First-principles data

According to PET-OMAD-S (machine-learned potential), a neutral Zn vacancy (site 2 of 2) in MgBeZn2Te4 in P3m1 (32-atom cell, from the pure elements) has an energy of formation of 2.01 eV.

At the RS-DDH level, a Pb-on-Bi substitution in Bi2InS4Cl in C2/m (1 of 6 replaced) (remark: doubtful: the moment doesn't fit the electron count, so bands are partly filled on this k-mesh) shows a theoretical widest DOS gap near the Fermi level E_F of 1.875 eV, a theoretical ε(lowest unoccupied) − ε(highest occupied) of 0.000 eV, a net magnetic moment of the simulation cell (spin only) of 0.750 Bohr magnetons and a maximum local spin moment of 0.116 Bohr magnetons.

At the PBEsol level, a neutral Ca vacancy in CaLaCuSe2Te in Cmcm (36-site supercell, all Δμ = 0 relative to the elemental phases) shows an energy of formation of 4.71 eV.

At the optPBE-vdW level, a Hf-on-Zr substitution (6-fold site) in Zr10FeSb5 in C2 (1 of 20 replaced) shows a DOS within ~0.4 eV of E_F of 0.852 states/eV per atom, a spin polarization near E_F of 0.69 %, a net magnetic moment of the simulation cell (spin only) of 2.704 Bohr magnetons and a maximum local spin moment of 1.503 Bohr magnetons.

At the rVV10 level, an ultrathin sheet of ThNAt in P4/nmm (1-layer slab) shows a harmonic average of the effective mass of holes over crystal directions of 0.399 m0.

At the LDA level, BaAg2BSe4 in I-42m shows a DOS within ~0.2 eV of E_F of 0.422 states/eV per atom.

At the r²SCAN level, Zr2FePtSb2 in I-42d shows a volume of 20.2 Å3/atom.

According to r²SCAN, a vanadium-on-Sc substitution (next to 3 Se) in Sc7Co2Se2 in Imm2 (1 of 21 replaced) has a DOS within ~0.4 eV of E_F of 0.694 states/eV per atom, a spin polarization near E_F of -8.29 %, a net magnetic moment of the simulation cell (spin only) of 0.612 Bohr magnetons and a maximum local spin moment of 2.511 Bohr magnetons.